Computed values

We ran r2SCAN+rVV10 on Mo(CO)6 adsorbed on a full inhibitor layer of trimethoxy(phenyl)silane (bound by SiPh(OMe)3 → SiC8H11O2* + CH3O*; 1.1 per nm²) on pristine (100) surface of TiN (lateral cell area: 1.78 nm²) and found that its shortest distance from the molecule's O to the surface's Ti is 2.27 Å, its elevation of the precursor's Mo above the highest non-hydrogen atom of the undisturbed layer is 0.5 Å and its q_Bader of the adsorbed molecule is -0.60 e.
We ran r2SCAN+rVV10 on H2O adsorbed on a full inhibitor layer of trimethoxy(propyl)silane (bound by Si(nPr)(OMe)3 → SiC5H13O2* + CH3O*; 1.3 per nm²) on clean TiSi2(001) with the C54 structure (lateral cell area: 1.57 nm²) (remark: the slab has a lower form) and found that its shortest distance from the molecule's O to the surface's Ti is 2.23 Å.